First-principles data

Q: What does PBEsol+D3(BJ) give for GaAlAs2 [P3m1] ((0001) in-plane biaxial strain of +1%)?
A: The strain-induced change in total energy is 2.309 meV/atom and the average in-plane normal stress (+ tensile, − compressive) is 1.653 GPa.

Task: estimate the r2SCAN result for Y2GaSb4 [P-4m2].
Answer: calculated band gap E_g 0.00 eV

Q: What does PBEsol give for GaAl3PAs3 [Cm] ((010) in-plane biaxial strain of -0.5%)?
A: The ε_s is 12.0.

Q: What does r2SCAN give for Fe5Ga [C2/m] (under uniaxial strain of +0.8% in the [010] direction)?
A: The a-axis length is 8.554 angstrom, the unit cell dimension b is 4.109 angstrom, the unit cell dimension c is 5.012 angstrom, the ρ is 8.049 g/cm^3, the average nearest-neighbor distance ⟨d_NN⟩ is 2.461 angstrom and the minimum first-shell distance around Fe is 2.443 angstrom.